## OH-terminated α-cristobalite SiO₂(101) (single silanols, 4.9 OH/nm²), HfCl4 adsorbed on a full inhibitor layer of (dimethylamino)trimethylsilane (bound by SiMe3(NMe2) + H* → SiC3H9* + C2H7N; 2.5 per nm²), less one molecule per cell,, surface cell area 1.63 nm², p = 10 Pa
transition-state theory on optB88-vdW//r²SCAN+rVV10 results
remark: not checked against measurements; with estimated vibrations
log10(equilibrium coverage) of the molecularly adsorbed species at 250 °C, as a fraction of sites and with reactions neglected: -2.4

## amorphous HfO₂ with 6.7 OH per 100 Å² of surface, tetrakis(dimethylamido)hafnium adsorbed on a full inhibitor layer of benzotriazole (bound by benzotriazole + OH* → C6H4N3* + H2O; 4.2 per nm²), surface cell area 1.19 nm², p = 10 Pa
transition-state theory on ωB97M-V//r²SCAN+rVV10 results
remark: not checked against measurements; one patch of a glass that a learned potential made; with estimated vibrations
log10(equilibrium coverage) of the molecularly adsorbed species at 250 °C, as a fraction of sites and with reactions neglected: -6.6

## Ru(0001), with a quarter layer of O in hcp hollows (2×2), MoO2Cl2 adsorbed on a full inhibitor layer of aniline (bound by aniline → C6H6N* + ½ H2; 4.0 per nm²), 1.76 nm² cell, gas at 10 Pa
transition-state theory on optB88-vdW//r²SCAN+rVV10 results
remark: not checked against measurements; with estimated vibrations
log10(equilibrium coverage) of the molecularly adsorbed species at 400 °C, as a fraction of sites and with reactions neglected: -7.6

## bare W(110) slab, tetrakis(dimethylamido)hafnium adsorbed on a full inhibitor layer of butanethiol (bound by BuSH → C4H9S* + ½ H2; 6.1 per nm²), surface cell area 1.48 nm², p = 10 Pa
transition-state theory on optB88-vdW//r²SCAN+rVV10 results
remark: not checked against measurements; with estimated vibrations
log10(equilibrium coverage) of the molecularly adsorbed species at 250 °C, as a fraction of sites and with reactions neglected: -9.6

## clean (100) surface of TiN, Mo(CO)6 adsorbed on a full inhibitor layer of ethanol (bound by EtOH → C2H5O* + ½ H2; 6.7 per nm²), less one molecule per cell,, surface cell area 1.78 nm², p = 10 Pa
transition-state theory on optB88-vdW//r²SCAN+rVV10 results
remark: not checked against measurements; with estimated vibrations
log10(equilibrium coverage) of the molecularly adsorbed species at 250 °C, as a fraction of sites and with reactions neglected: -6.5

## bare Cu(100) slab, tricarbonyl(trimethylenemethane)ruthenium adsorbed on a full inhibitor layer of aniline (bound by aniline → C6H6N* + ½ H2; 3.9 per nm²), less one molecule per cell,, surface cell area 1.01 nm², p = 10 Pa
transition-state theory on r²SCAN+rVV10 results
remark: not checked against measurements; with estimated vibrations
log10(equilibrium coverage) of the molecularly adsorbed species at 250 °C, as a fraction of sites and with reactions neglected: -8.1